alpha-quartz SiO₂ (space group P3₂21), nitrogen in an interstitial position (Nᵢ), charge +1, atom: Si with 3 O at 1.58 to 1.59 Å and 1 N at 1.88 Å, 1.9 Å from the defect
functional: DFT (r2SCAN)
net Bader charge on Si in the ground state: 3.19 e
Si Bader charge variation ΔQ with respect to the perfect lattice: -0.04 e

Si(100)-(2×1) with two H atoms per dimer, one at each end, surface Si atom (bonded to H and 2 Si, and to Ru of the adsorbate; 0.4 Å above the adsorbate-free surface's top heavy atom) beside the adsorbed product of the step Si-H* + RuCp2 → Si-Ru(C5H5)* + CpH, coverage 0.85 × 10¹⁴ cm⁻²
functional: r2SCAN on r2SCAN+rVV10 geometries
remark: the product may have lower forms
Si Bader charge (ground state): 0.95 e
q_Bader(Si) with the core hole (hole charge included): -0.34 e

beta-Si₃N₄ (space group P6₃/m), defect pair of oxygen in an interstitial position and an oxygen atom occupying a nitrogen lattice site (Oᵢ–O_N), defect charge -3, N site with CN = 3, host d(N–Si) = 1.73–1.74 Å
functional: DFT (r2SCAN)
Bader effective charge of an individual Si atom at a distance of 1.3 Å from the defect center: 2.96 e
Bader effective charge of an individual Si atom at a distance of 1.4 Å from the defect center: 3.12 e
Bader effective charge of an individual Si atom at a distance of 2.2 Å from the defect center: 1.79 e
Bader effective charge of an individual N atom at a distance of 2.6 Å from the defect center: -2.26 e
mean Bader charge on 2 N atoms at 2.7 Å from the defect centre: -2.30 e
Bader effective charge of an individual N atom at a distance of 2.8 Å from the defect center: -2.26 e